Simulation summary

When SnReMo3Nb in Cmcm, #63 is calculated with DFT (r2SCAN), the density is 10.85 g/cm³, the cohesive energy is 5.69 eV/atom and the states at Fermi level is 0.836 per eV per atom.
We ran r2SCAN+rVV10 on ThO in Fm-3m and found that its formation energy is -2.89 eV/atom.
When Ti4Ge2N3 in P63/mmc, #194 is calculated with DFT (r2SCAN), the density is 5.86 g/cm³, the cohesive energy is 5.93 eV/atom and the states at Fermi level is 0.446 per eV per atom.
We ran DFT (r2SCAN) on Ag5CuPd2 in I4mm, #107 and found that its volume is 15.9 Å³/atom.
When ZnScPS in P3m1, #156 is calculated with DFT (r2SCAN), the formation energy is -1.31 eV/atom.
We ran r2SCAN+rVV10 on BiLaLi in P63/mmc, #194 and found that its formation energy is -0.90 eV/atom.
We ran DFT (r2SCAN) on Os4Re2Ba3P6 in I4/mmm, #139 and found that its calculated band gap is 0.00 eV.
We ran PBEsol on Si: silicon with 1 C, 2 N and 1 H added, and 1 Si removed, in charge state +1, structure 55acca and found that its energy from the start is -0.63 eV.
When CuAlO2 doped with magnesium (10^20.3 atoms/cm³) and silver (10^16 atoms/cm³) at a growth temperature of 1100 °C, an anion share of 1 and a copper share of 0.9 is calculated with r2SCAN (remark: in holes, at the solubility limit), the log10 of the doping limit per cm³ is 20.69.
We ran hybrid DFT (HSE06) on rock-salt SrO in Fm-3m and found that its calculated least direct gap is 4.89 eV. In experiments on SrO (Fm-3m), the smallest direct gap is 5.79 eV (NaCl structure, 2 K, at X).
When a (0001) slab of SnS2 in P63/mmc, #194 is calculated with r2SCAN+rVV10, the surface energy is 0.08 J/m2.
When Pb2Pt2Ac in P21/m, #11 is calculated with DFT (r2SCAN), the formation energy is -0.71 eV/atom.
We ran DFT (r2SCAN) on CrV3B4 in Amm2, #38 and found that its density is 5.87 g/cm³, its energy above competing phases is 2 meV/atom, its cohesive energy is 6.08 eV/atom and its states at Fermi level is 0.41 per eV per atom.
We ran r2SCAN+rVV10 on Fe2CuS6 in P21/c, #14 and found that its formation energy is -0.43 eV/atom.
We ran DFT (r2SCAN) on Sr2Na5Sb3 in I4/mmm, #139 and found that its volume is 29.7 Å³/atom.
When RhTeCl in P-3m1, #164 is calculated with r2SCAN+rVV10, the magnetic moment is 0.00 μB/atom.